Crystal & Space group & Case & Theory & Remark & Result \\
\hline
Sn3Se4 & R-3m & - & rVV10 & - & formation enthalpy -0.4 eV atom⁻¹ \\
ZnTi4Ge7 & I-4m2, tetragonal & - & SCAN & - & formation enthalpy -0.5 eV atom⁻¹ \\
VCa3N3 & Cmcm, orthorhombic & (0 0 1) slab, 10.0 Å thick & DFT-HSE06 & - & CBM depth below vacuum 2.1 eV \\
In3Ni2 & P-3m1, trigonal & platinum substituting for nickel, substituted fraction x = 1/12 & DFT-PBEsol & - & DOS within ~0.4 eV of EF 0.341 states/eV per atom \\
FeMnSi2 & P21, monoclinic & (1 0 0) slab, 13.3 Å thick & DFT-PBEsol & - & work function Φ 4.3 eV \\
AlAg2La8 & C2/m, monoclinic & - & DFT-PBEsol & - & formation enthalpy -0.1 eV atom⁻¹ \\
L12 Ru3Nb & Pm-3m, cubic & lead substituting for ruthenium, substituted fraction x = 1/24 & r2SCAN+SOC & - & DOS within ~0.4 eV of EF 0.980 states/eV per atom \\
inverse perovskite Sr3GeO & Pnma, orthorhombic & (0 0 1) slab, 7.1 Å thick & PBEsol+D3 & doubtful: it includes the strain energy of another functional's geometry & surface formation energy 0.9 J/m^2 \\
RhSrAs & P63/mmc, hexagonal & neutral strontium self-interstitial, 24-atom supercell, elemental reference states & SCAN+rVV10 & doubtful: it includes the strain energy of another functional's geometry & defect formation enthalpy ΔHf 2.9 eV \\
AuLaBaTe3 & Cmcm, orthorhombic & neutral lanthanum on the gold site, supercell size: 36 atoms & LC-ωPBE & doubtful & calculated widest gap in the density of states around EF 3.875 eV; calculated E_LUMO − E_HOMO 3.875 eV \\
B2 RuTi & - & (1 1 0) slab, 10.8 Å thick & DFT-r2SCAN & - & work function Φ 4.6 eV \\
BiMnS2Br & C2/m, monoclinic & - & DFT-HSE06 & not the ground state & minimum atomic pair distance r_min 2.547 Å \\
Pb2NaCsBr6 & R3, rhombohedral & neutral vacancy on the lead sublattice (site 2 of 2), supercell size: 40 atoms & DFT-PBEsol & doubtful & total magnetization of the cell 0.395 μ_B; largest atomic spin magnetic moment 0.043 μ_B \\
Nb8AsP7 & Amm2, orthorhombic & sulfur substituting for phosphorus (site 4 of 5), substituted fraction x = 1/14 & DFT-PBEsol & - & DOS within ~0.4 eV of EF 0.281 states/eV per atom \\
SnAuYCa & F-43m, cubic & - & SCAN+rVV10 & - & DOS within ~0.4 eV of EF 0.354 states/eV per atom \\
Al4Pt3IrY2 & P-4m2, tetragonal & tantalum substituting for yttrium, substituted fraction x = 1/8 & DFT-r2SCAN & - & DOS within ~0.4 eV of EF 0.509 states/eV per atom \\
La2NSeF & C2/m, monoclinic & (1 1 0) slab, 7.6 Å thick & DFT-HSE06 & doubtful: the cells may differ in a second way, such as a distortion that only some of them made, so their differences needn't come from the stated change & calculated bandgap energy 2.6 eV \\
RhIr9Nb2 & P4/mmm, tetragonal & neutral vacancy on the rhodium sublattice, 48-atom supercell, elemental reference states & DFT-r2SCAN & - & defect formation enthalpy ΔHf 1.4 eV \\
NbSc2Ba3O9 & P-3m1, trigonal & neutral vacancy on the scandium sublattice, 30-atom supercell, elemental reference states & r2SCAN+SOC & - & defect formation enthalpy ΔHf 15.6 eV \\
NaKC2 & Pnma, orthorhombic & strontium substituting for potassium, substituted fraction x = 1/8 & r2SCAN+D4 & - & total magnetization of the cell 1 μ_B; largest atomic spin magnetic moment 0.112 μ_B \\
CuErSi & P63/mmc, hexagonal & - & DFT-PBEsol & doubtful & DOS within ~0.4 eV of EF 1.689 states/eV per atom \\
potassium tetrafluoridobromate(III) & I4/mcm, tetragonal & barium substituting for potassium, substituted fraction x = 1/4 & DFT-PBEsol & - & total magnetization of the cell 1 μ_B; largest atomic spin magnetic moment 0.177 μ_B \\
V2KBr3Cl3 & Cm, monoclinic & - & DFT (LDA) & - & DOS within ~0.4 eV of EF 0.694 states/eV per atom; DOS spin polarization near EF 100 %; largest atomic spin magnetic moment 2.344 μ_B \\
SnTaTi2 & P42/mmc, tetragonal & neutral vacancy on the tantalum sublattice, 32-atom supercell, elemental reference states & r2SCAN+SOC & doubtful: it includes the strain energy of another functional's geometry & defect formation enthalpy ΔHf 1.3 eV \\
Sb2S2Te & R-3m, rhombohedral & atomically thin sheet, 3 monolayers & HSE06+D3 & - & energy of cleavage 0.2 J/m^2 \\
Co2RhLa6 & P-31m, trigonal & - & DFT-r2SCAN & - & a-axis lattice constant 7.119 Å; length of lattice vector c 6.713 Å; mass per unit volume 5.942 g/cc; mean nearest-neighbour distance 2.771 Å; minimum atomic pair distance r_min 2.761 Å \\
Ge2Si3 & C2/c, monoclinic & (0 0 1) slab, hydrogen-terminated film, 15.5 Å thick & DFT-HSE06 & - & film thickness t between the outermost non-hydrogen atom centers 14.91 Å; closest contact distance among atoms other than hydrogen 2.333 Å \\
Cd5S2Te3 & Imm2, orthorhombic & (1 0 0) slab, 4.4 Å thick & DFT (LDA) & doubtful: it includes the strain energy of another functional's geometry & surface formation energy 0.3 J/m^2 \\
Ir3Sc3Ge2Si & P31m, trigonal & platinum substituting for iridium, substituted fraction x = 1/9 & DFT-HSE06 & - & DOS within ~0.4 eV of EF 0.227 states/eV per atom \\
Sb4SeTe5 & - & neutral antimony on the tellurium site (site 1 of 3) in a sheet, supercell size: 20 atoms & DFT-PBEsol & - & thickness t measured between outermost atomic centres 7.311 Å; average outward displacement of the defect's nearest neighbors -0.122 Å; max. displacement of host atoms 0.146 Å \\
Ag5Au & P4/mmm, tetragonal & (1 0 1) slab, 11.2 Å thick & PET-MAD-S 1.6 (machine-learned potential) & - & surface formation energy 1.1 J/m^2 \\
Cu4NaK3S4 & C2/m, monoclinic & - & DFT-r2SCAN & - & formation enthalpy -0.8 eV atom⁻¹ \\